Calculated properties

Compound; Symmetry; Case; Method; Remark; Result
Cu₂Zn₃; #43; -; BEEF-vdW; -; calculated band gap 0.00 eV
Ru₂Co₃Ni₂; #8; (010)-oriented surface, 3.6 Å thin film; DFT (r2SCAN); -; "electronic density of states near the Fermi level (within about 0.2 eV) 0.920 states/eV per atom; near-E_F spin polarization -56.40 %; maximum site-projected spin moment 2.146 μB"
LaScPt2Ge2; C2/m; -; SOGGA11; -; calculated band gap 0.00 eV
Ba₃Ca₃As₄P₂; #155; -; DFT (r2SCAN); -; calculated band gap 0.33 eV
Ba₂SrPd₄Sn₃; #115; V_{Sn}⁰ defect (5-fold site), 30-atom simulation cell; DFT (r2SCAN); -; "avg. 1NN radial relaxation around the defect (+ outward, − inward) -0.150 angstrom; maximum host-atom displacement 0.294 angstrom"
W2Mo2Ru10AgIr; Imm2; -; DFT (r2SCAN); -; "volumetric mass density 13.68 g cm⁻³; average nearest-neighbor distance 2.655 angstrom; cell parameter a 5.497 angstrom; lattice constant b 8.729 angstrom; cell length c 9.466 angstrom; average distance d_avg from Ag to the 12 nearest atoms 2.746 angstrom"
B2 PdCu; -; Zr_{Pd} defect, 1 in every 16 substituted; DFT (r2SCAN); -; substitution energy E_sub -1.55 eV
Sr₈Bi₄OF₂; #139; -; DD-RSH-CAM; -; "calculated widest gap in the density of states around E_F 1.574 eV; calculated HOMO-LUMO gap 1.574 eV"
MnPd₈; #139; V_{Pd}⁰ defect (next to 2 Mn and 10 Pd), Mn-rich limit, 27-atom supercell; DFT-PBEsol; -; formation energy 1.46 eV
Ti₄GaGe₇; #5; Si_{Ge} defect (site 1 of 5), 1 in every 28 substituted; DFT (r2SCAN); -; "cell parameter a 5.176 angstrom; lattice constant b 5.175 angstrom; cell length c 14.47 angstrom; average distance from the dopant site to its 12 nearest neighbors 2.836 angstrom; volume change per atom -0.319 %"
AgInSe2; -; (11-20) film, about 9 Å thick (on the ordered crystal's own axes); hybrid DFT (HSE06); -; calculated band gap 1.49 eV
fluorite-type RaF₂; -; (110)-oriented surface, 11.2 Å thin film; hybrid DFT (HSE06); -; calculated smallest direct gap 6.863 eV
Pb₈S₅SeTe₂; #10; V_{S}⁰ defect (site 3 of 3), vs. pure elements, 32 atoms/cell; r2SCAN+SOC; doubtful: it includes the strain energy of another functional's geometry; formation energy 2.21 eV
6R-TaS₂; -; Li_{Ta} defect (site 2 of 2), 1 in every 8 substituted; TM; -; electronic density of states near the Fermi level (within about 0.4 eV) 0.462 states/eV per atom
Sr₂CdO₃; #164; (112̄0)-oriented surface, 10.6 Å thin film; MS-B86bl; -; ionization potential (IP) 3.49 eV
Cd₂Hg₂SeTe₂S; #8; -; DFT (r2SCAN); -; atomic volume 31.3 A^3/atom
MgTe₂; #58; (010)-oriented surface, 17.6 Å thin film; DFT (LDA); doubtful: it includes the strain energy of another functional's geometry; E_surf 0.42 J/m2
TiTa2Ge2; P4/mbm; -; v2-sregTM; -; electronic density of states near the Fermi level (within about 0.2 eV) 0.323 states/eV per atom
BaCo₂Ga₉; #191; Xeᵢ⁰ defect, 24-atom simulation cell; DFT (r2SCAN); -; electronic density of states near the Fermi level (within about 0.4 eV) 0.281 states/eV per atom
UCuBi₂; #129; (100)-oriented surface, 4.5 Å thin film; DFT-PBEsol; not the ground state; net magnetic moment μ 0.71 μB/atom
Nb2IrAl3; P63/mmc; -; DFT (r2SCAN); -; electronic density of states near the Fermi level (within about 0.4 eV) 0.511 states/eV per atom
HfAuN; #59; (100)-oriented surface, 9.2 Å thin film; PET-OMat-S (machine-learned potential); doubtful; E_surf 1.37 J/m2
Sr₃Fe₂CoO₉; #164; Ta_{Sr} defect (site 1 of 2), 1 in every 9 substituted; DFT-PBEsol; -; substitution energy E_sub 1.33 eV
SrRhNiGa₂; #119; Cᵢ⁰ defect, vs. pure elements, 25 atoms/cell; hybrid DFT (HSE06); doubtful: it includes the strain energy of another functional's geometry; formation energy 2.37 eV